## Ta2Co (I4/mcm)
DFT (PBEsol) results
ρλ along the c-axis: 12.35 10⁻¹⁶ Ω m²

## Pt2Ga3 (P-3m1)
DFT (PBEsol) results
ρλ along the c-axis: 24.86 10⁻¹⁶ Ω m²

## TaAl (P4/mmm)
r2SCAN meta-GGA results
ρλ along the c-axis: 9.264 10⁻¹⁶ Ω m²